titanium dioxide (P3̄1m), no spin; r²SCAN+U; calculated density 4.32 g/cm^3; vs lab value: TiO2 (phase not stated): density = 4.3 g/cm³
Cu₃LuMg₃Y₂ (Amm2); r²SCAN; calculated density 5.44 g/cm^3; energy relative to competing phases 9 meV/atom; atomization energy per atom 3.46 eV per atom; density of states at the Fermi energy 0.76 per eV per atom